Calculated properties

silver thiophosphate (Ag3PS4) (I-42m), -1% equibiaxial strain in (001) | PET-MAD-S 1.6 (machine-learned potential) | energy relative to the unstrained cell: 0.640 meV/atom | mean in-plane stress, positive in tension: -0.470 GPa
Sn3TiS4Te4 (C2), +0.75% equibiaxial strain in (100) | PET-MAD-S 1.6 (machine-learned potential) | energy relative to the unstrained cell: 0.448 meV/atom | mean in-plane stress, positive in tension: 0.339 GPa